[rev-vdW-DF2//r²SCAN+rVV10] clean ruthenium (0001) surface, reaction Ru(dmbd)(CO)3 → C9H9O3Ru* + H* (by C-H scission; Ru(dmbd)(CO)3 = tricarbonyl(2,3-dimethylbutadiene)ruthenium), surface cell area 1.01 nm² (remark: not checked against measurements; other bonds change too): reaction energy to the adsorbed products relative to the separated reactants (annealed surface) = -4.11 eV
[optB88-vdW//rev-vdW-DF2] reaction H2* → 2 H* on Mo(110) precovered with 2.3 PhEt per nm², 1.75 nm² cell, PhEt: ethylbenzene (remark: not checked against measurements; it may split as it lands): surface reaction energy ΔE, each adsorbate in its own cell = -0.89 eV